{"formula": "unsupported (110) nanosheet of 12 cation layers taken from cubic rock-salt AlN (Fm-3m)", "case": "adsorbate-free", "xc": "r²SCAN on r²SCAN+rVV10 geometries", "remark": "not checked against measurements", "E_surf (mean of both faces) [J m-2]": 3.55, "energy difference ΔE relative to the bulk P63mc wurtzite polymorph [meV per cation]": 755.0, "energy of the crystal that it was cut from relative to the bulk wurtzite (P63mc) phase [meV per cation]": 331.0, "absolute electrostatic potential energy difference between the vacuum regions on either side of the slab [eV]": 0.00}
{"formula": "isolated slab with 6 metal-atom layers built from bulk ferroelectric Pca21 ZrO2 in the (100) orientation", "case": "bulk P ∥ c, clean slab", "xc": "HSE06 on r²SCAN+rVV10 geometries", "remark": "not checked against measurements", "E_surf (mean of both faces) [J m-2]": 1.37, "relative energy with the bulk monoclinic (P21/c) phase set to zero [meV per cation]": 430.4, "E_rel of the parent crystal (reference: bulk monoclinic P21/c) [meV per cation]": 62.7, "absolute electrostatic potential energy difference between the vacuum regions on either side of the slab [eV]": 0.00}
{"formula": "a free-standing (111) film of 5 cation layers cut from monoclinic (P21/c) HfO2", "case": "with 3 H2O taken up on each face per 49 Å² cell", "xc": "LDA on r²SCAN+rVV10 geometries", "remark": "the same calculation in r2SCAN+rVV10 missed its lab check", "E_surf (mean of both faces, relative to the crystal and free H2O at 0 K) [J m-2]": -0.21, "E_ads per H2O on the clean slab (negative if exothermic) [eV]": -1.875}
{"formula": "isolated slab with 5 metal-atom layers built from bulk ferroelectric Pca21 Hf0.5Zr0.5O2 in the (111) orientation", "case": "polar axis c, Hf and Zr in alternate planes, at +1.5% biaxial strain, with 1 × (OH⁻ added on the positive face and H⁺ added on the negative face) per 47 Å² cell", "xc": "r²SCAN on r²SCAN+rVV10 geometries", "remark": "not checked against measurements", "E_surf (mean of both faces, relative to the equally strained crystal and free H2O at 0 K) [J m-2]": 1.10, "energy relative to the bulk monoclinic (P21/c) phase without strain and free H2O at 0 K [meV per cation]": 386.8, "excess energy of the equally strained parent bulk over the zero-strain bulk monoclinic polymorph (P21/c) [meV per cation]": 65.7, "E_ads per charge pair put on the faces of the bare film by taking up H2O (negative if favourable) [eV]": -2.026}
{"formula": "RhSi", "sg": "Pnma", "case": "(111) surface, outer planes as cut: Si/Rh/Si2/Rh at depths of 0.0/0.2/0.3/0.4 Å, axes: 5.6 × 3.1 × 6.4 Å", "xc": "rev-vdW-DF2", "remark": "not checked against measurements", "E_surf (at mid-range chemical potentials) [J m-2]": 1.88, "E_surf (Si-poor limit) [J m-2]": 2.06, "E_surf (Si-rich limit) [J m-2]": 1.69}
{"formula": "(211) Mo3Si surface", "sg": "Pm-3n", "case": "outer planes as cut: Mo2/Mo2Si2/Mo2/Mo2 at depths of 0.0/0.5/1.0/2.0 Å", "xc": "r²SCAN+rVV10//rev-vdW-DF2", "remark": "not checked against measurements", "E_surf [J m-2]": 3.17}
{"formula": "free-standing (110) film of 10 cation layers cut from zinc blende (F-43m) GaN", "case": "indices defined for lattice constants 4.5, 4.5, 4.5 Å, nothing adsorbed", "xc": "one-shot HSE06 on r²SCAN+rVV10 orbitals and geometries", "remark": "not checked against measurements", "E_surf (mean of both faces) [J m-2]": 1.94, "energy difference ΔE relative to the bulk P63mc wurtzite polymorph [meV per cation]": 364.3, "energy of the crystal that it was cut from relative to the bulk wurtzite (P63mc) phase [meV per cation]": 17.9}
{"formula": "(201) PtSi surface", "sg": "Pnma", "case": "outer planes as cut: Pt/Si/Pt/Si at depths of 0.0/0.1/0.3/0.6 Å, axes: 5.7 × 3.6 × 6.0 Å", "xc": "optB88-vdW//rev-vdW-DF2", "remark": "not checked against measurements", "E_surf [J m-2]": 1.35}
{"formula": "free-standing TiO2(001) thin film (rutile, P42/mnm, 10 cation layers)", "case": "2×2 surface unit cell, area 84 Å², H2O adsorbed on both sides, 12 on each", "xc": "r²SCAN on r²SCAN+rVV10 geometries", "remark": "the same calculation in r2SCAN+rVV10 missed its lab check", "E_surf (mean of both faces, relative to the crystal and free H2O at 0 K) [J m-2]": -0.76, "E_ads per H2O on the clean slab (negative if exothermic) [eV]": -0.960}
{"formula": "(201) IrSi surface", "sg": "Pnma", "case": "outer planes as cut: Si/Si/Ir/IrSi at depths of 0.0/0.4/0.7/0.9 Å, axes: 5.6 × 3.3 × 6.3 Å", "xc": "rev-vdW-DF2", "remark": "not checked against measurements", "E_surf (at mid-range chemical potentials) [J m-2]": 2.55, "E_surf (Si-poor limit) [J m-2]": 2.69, "E_surf (Si-rich limit) [J m-2]": 2.42}
{"formula": "VAl3", "sg": "I4/mmm", "case": "(213) surface, outer planes as cut: V/Al/Al/Al at depths of 0.0/0.4/0.7/1.1 Å, axes: 3.8 × 3.8 × 8.3 Å", "xc": "r²SCAN+rVV10//rev-vdW-DF2", "remark": "not checked against measurements", "E_surf (at mid-range chemical potentials) [J m-2]": 2.35}
{"formula": "(201) PdAl surface", "sg": "P2_13", "case": "outer planes as cut: Pd/Pd/Al/Al at depths of 0.0/0.2/0.4/0.7 Å", "xc": "RPBE//rev-vdW-DF2", "remark": "not checked against measurements", "E_surf [J m-2]": 1.61}
{"formula": "(243) Cu surface", "sg": "Fm-3m", "case": "vicinal to (111), no surface reconstruction", "xc": "DFT-PBEsol", "remark": "not checked against measurements", "E_surf [J m-2]": 1.84, "observed": "Cu (Fm-3m): mean surface energy = 1.725 J/m² (crystal-vapor)"}
{"formula": "(102) Ni2Si surface", "sg": "Pnma", "case": "outer planes as cut: Ni/Si/Si/Si at depths of 0.0/0.2/0.3/0.4 Å, axes: 5.0 × 3.7 × 7.0 Å", "xc": "r²SCAN+rVV10//rev-vdW-DF2", "remark": "not checked against measurements", "E_surf (at mid-range chemical potentials) [J m-2]": 2.35}
{"formula": "β-Ga2O3(-201) slab in vacuum (6 cation layers, bulk space group C2/m)", "case": "orientation given for a 12.2 × 3.0 × 5.8 Å bulk cell, uncapped film at its equilibrium in-plane lattice constants, areas referred to the as-cut film", "xc": "LDA on r²SCAN+rVV10 geometries", "remark": "not checked against measurements", "E_surf (mean of both faces) [J m-2]": 1.09, "energy relative to the bulk β (C2/m) phase [meV per cation]": 254.5, "absolute electrostatic potential energy difference between the vacuum regions on either side of the slab [eV]": 0.00}
{"formula": "a free-standing (110) film of 8 cation layers cut from cubic (fluorite, Fm-3m) CeO2", "case": "with 1 H2O taken up on each face per 42 Å² cell", "xc": "one-shot HSE06 on r²SCAN+rVV10 orbitals and geometries", "remark": "the same calculation in r2SCAN+rVV10 missed its lab check", "E_surf (mean of both faces, relative to the crystal and free H2O at 0 K) [J m-2]": 0.74, "E_ads per H2O on the clean slab (negative if exothermic) [eV]": -1.097}
{"formula": "(221) NiSi2 surface", "case": "fluorite structure, unreconstructed, terrace ending in a whole Si-Ni-Si layer, vicinal to (111), second lowest-energy edge termination in PBEsol at midway chemical potentials, whose least coordinated atom is Ni with 4 neighbours, with 1 fewer Si atom per period than the crystal and its terraces would have", "xc": "DFT-PBEsol", "remark": "not checked against measurements", "E_surf (chemical potentials midway between the pure elements' limits) [J m-2]": 1.50}
{"formula": "a free-standing (0001) film of 3 cation layers cut from wurtzite (P63mc) ZnO", "case": "2×2 cell, with 1 × (O²⁻ added on the positive face and O²⁻ taken off on the negative face) per 36 Å² cell", "xc": "LDA on r²SCAN+rVV10 geometries", "remark": "not checked against measurements", "E_surf (mean of both faces) [J m-2]": 1.63, "energy difference ΔE relative to the bulk P63mc wurtzite polymorph [meV per cation]": 613.4, "vacuum level difference between the polar faces (positive minus negative) [eV]": -0.21}